With LDA, we obtain for InPSc2 (space group R-3m, #166) a density of states within about 0.2 eV of the Fermi energy of 0.571 states/eV per atom and an avg. Fermi velocity v_F of 4.188 10⁵ m/s.

Calculations on NbMo3 (space group Immm) with GGA-PBEsol yield a density of states within about 0.2 eV of the Fermi energy of 0.512 states/eV per atom and an avg. Fermi velocity v_F of 7.559 10⁵ m/s.

Calculations on mercury(II) telluride (space group P63/mmc, #194) (under 0.5 GPa) with HISS (remark: doubtful: it relaxed to a cell whose proportions differ from the given one's by over 8%) yield a density of states within about 0.2 eV of the Fermi energy of 0.102 states/eV per atom.

Calculations on Ni5RuTaW (space group Amm2, #38) with GGA-PBEsol yield a density of states within about 0.2 eV of the Fermi energy of 0.675 states/eV per atom.